Formula  System  Method  H-Ge-H angle [degrees]
gaseous GeH2MeCl  name: chloro(methyl)germane  ωB97X-D3(BJ)  111